crystal; space group; system; functional; remark; hole effective mass (harmonic mean over directions) [m₀]
PbFCl-type ZrOS; -; +1.5% biaxial strain in the (001) plane, other dimensions held; r2SCAN; -; 0.497
ZnSnBr6; -; 2D sheet, +1% biaxial strain in its plane; RPBE+D3; doubtful: the differences between the cells may be largely numerical noise or rounding; 1.980
ordered Ge0.5Si0.5O2; P321, no. 150; at 3 GPa; r2SCAN; -; 2.090
Pb3HfSn2O9; Cmmm, no. 65; -; PBE; doubtful; 1.609